crystal & theory & energy relative to the starting structure [eV] \\
\hline
Si: silicon with 2 B and 1 N added, and 2 Si removed, in charge state −1, structure cfec21 & PBEsol & 0.08 \\
SiO2: α-quartz with 2 N and 1 O added, structure 858e27 & PBEsol & -1.27 \\
HfO2: polar orthorhombic HfO2 with 5 H added, in charge state +1, structure 966b22 & PBEsol & -0.08 \\
GaN: the GaN(10−10) surface with 2 N and 4 H added, structure 6be60b & PBEsol & 0.00 \\
SiC: 4H-SiC with 1 B, 2 C and 1 O added, and 1 Si removed, in charge state −1, structure 29fdfd & r2SCAN meta-GGA & -2.22 \\